Calculated properties

formula, symmetry, theory, remark, energy of mixing from AgPS3 and AgPTe3 in the C2/m structure [meV/atom]
Ag2P2Te3S3, Cm, PBE+D3(BJ), doubtful: it includes the strain energy of another functional's geometry, 56.00
Ag2P2TeS5, No. 8, DFT (r2SCAN), doubtful: it includes the strain energy of another functional's geometry, 8.290